Simulation summary

[harmonic transition-state theory on optB88-vdW//rev-vdW-DF2] the reaction SiHCl3* → SiHCl2* + Cl* on Ir(111) (remark: the same calculation in rev-vdW-DF2 missed its lab check on barriers; it probably has a faster way to split; the saddle is mainly another motion than the bond's breaking): base-10 logarithm of the forward reaction rate constant in s⁻¹ at 200 °C = 5.6, base-10 logarithm of the forward reaction rate constant in s⁻¹ at 300 °C = 6.7, base-10 logarithm of the forward reaction rate constant in s⁻¹ at 400 °C = 7.4, log10 of the reverse rate coefficient in s⁻¹ per surface site at 300 °C, for unit coverages of the reacting species = -3.1, log₁₀ of the surface reaction probability per collision from the gas phase at 300 °C = -4.6